Simulation summary

Formula; System; Functional; Remark; Principal ²⁷Al hyperfine coupling of smallest magnitude [MHz]; Principal ²⁷Al hyperfine coupling of second-largest magnitude [MHz]; ²⁷Al principal hyperfine constant Aii (largest in magnitude) [MHz]
aluminum nitride (AlN); Ga–Zr defect pair (Ga_Al–Zr_Al), charge 0, spin 1/2, about Cs symmetry, nucleus: Al with 4 N at 1.87 to 1.92 Å, 3.0 Å from the atom with the most spin; HSE; the isotropic part lacks core polarization; 25.1; 25.7; 26.6